Simulation summary

PET-OMat-S (machine-learned potential) run on HfCuP2 (P4/nmm, tetragonal), Ag_Cu center, on 1 of 8 sublattice sites finished: substitution energy = 1.01 eV
DFT-r2SCAN run on D024 ZrPt3 (P63/mmc), Ta substituting for Zr (site 2 of 2), 1 in 8 finished: substitution energy = 1.86 eV
DFT-r2SCAN run on PtSi3As2 (P1), Pd substituting for Pt (site 2 of 2), 1 in 6 finished: substitution energy = 0.97 eV
PET-OMat-S (machine-learned potential) run on PdAu4Ag4 (I4/mmm), Pt substituting for Ag, 1 in 12 finished: substitution energy = 0.16 eV
DFT-PBEsol run on Ga6CoLa (P4/mmm, tetragonal), Al_Ga center (next to 2 Co and 3 Ga), on 1 of 24 sublattice sites finished: substitution energy = -0.14 eV
AM05 run on SnSrK2Cl6 (R3, rhombohedral), Ba_K center (site 2 of 2), on 1 of 6 sublattice sites (remark: doubtful: it includes the strain energy of another functional's geometry) finished: substitution energy = -0.40 eV
revTPSS run on Al7GaN7As (Pm, monoclinic), Sc_Al center (site 1 of 7), on 1 of 14 sublattice sites (remark: doubtful: it includes the strain energy of another functional's geometry) finished: substitution energy = -0.50 eV
r²SCAN+rVV10 run on Ni3CaSi2 (P6/mmm, hexagonal), Zr_Ca center, on 1 of 6 sublattice sites finished: substitution energy = -0.47 eV